Calculated properties

When the reaction Y-O-H* + ZnEt2 → Y-O-ZnEt* + C2H6 (next cycle's ligand exchange; following O-H* + YCp3 → O-Y(C5H5)2* + CpH and then O-Y(C5H5)2* + H2O → O-Y(C5H5)(OH)* + CpH and then O-Y(C5H5)(OH)* + H2O → O-Y(OH)2* + CpH; the grafted Y is bonded to three O and one OH of the surface) on (101) surface of α-cristobalite SiO2 with 4.9 Q³ silanols per nm² (in-plane supercell area of 1.63 nm²) is calculated with r2SCAN+rVV10 (remark: a surface group had already gained or lost an atom, unlike in the equation; the reference surface relaxed to a lower form; the starting fragment isn't quite the equation's; charges from the smooth valence density), the effective Bader charge at the TS geometry of the O atom taking part in the reaction is -1.32 e, the effective Bader charge at the TS geometry of the H atom taking part in the reaction is 0.43 e, the effective Bader charge at the TS geometry of the Zn atom taking part in the reaction is 0.94 e and the effective Bader charge at the TS geometry of the C atom taking part in the reaction is -0.31 e.